compound	case	theory	remark	Arrhenius activation energy for molecular desorption (400 °C) [eV]	log₁₀ of the Arrhenius prefactor for desorption of the intact molecule, in s⁻¹, at 400 °C	log10 of the rate constant for non-dissociative desorption in s⁻¹ at 250 °C	log10 of the rate constant for non-dissociative desorption in s⁻¹ at 400 °C	log10 of the rate constant for non-dissociative desorption in s⁻¹ at 550 °C
hydroxyl-covered (-111) face of monoclinic-phase HfO<sub>2</sub> with 2.3 singly coordinated and 2.3 bridging OH species per nm²	MoO2Cl2 adsorbed on a full inhibitor layer of butanethiol (bound by BuSH + OH* → C4H9S* + H2O; 3.8 per nm²), surface cell area 1.31 nm²	transition-state theory on r²SCAN+rVV10	not checked against measurements; with estimated vibrations	1.07	17.1	6.8	9.1	10.5